With RPBE//r²SCAN+rVV10, we obtain for the reaction GeH4(g) + Cl* → H* + GeH3Cl(g) (exchange with a surface group; the two bonds swap partners) at a surface Si atom on chlorine-covered silicon (001)-2×1 surface with its in-plane lattice parameter changed by −1.5% (2.29 nm² cell) (remark: not checked against measurements) a reactant adsorption energy (negative if bound) of 0.08 eV, a net reaction energy including product desorption, from separated reactants to separated products of 0.00 eV and a reaction energy to the adsorbed product state, referenced to the separated reactants, before desorption of 1.14 eV. With RPBE//r²SCAN+rVV10, we obtain for the etch step (*O)2SiF2 + H2(g) → (*O)SiHF2 + *OH (H2 breaking the Si-O back bond; once the site has reacted with 1 HF) on α-cristobalite SiO2(101) with 4.9 single silanols per nm² (1.63 nm² cell) (remark: not checked against measurements) an E_ads of the reactant (negative if bound) of 0.01 eV and a relative energy of the product (separated reactants = 0) of 1.01 eV.